Formula, Space group, Case, Functional, Result
Ta5NbC2N4, Cm, +1.5% uniaxial deformation along [001], PET-OMat-S (machine-learned potential), "energy relative to the unstrained structure 3.127 meV/atom; σ (uniaxial, tension positive) 5.709 GPa"
ordered MoS1.5Se0.5, -, "nanosheet, under an in-plane biaxial strain of +2%", PET-OMat-S (machine-learned potential), energy relative to the unstrained structure 10.81 meV/atom; avg. in-plane σ2D (tension > 0) 2.807 N/m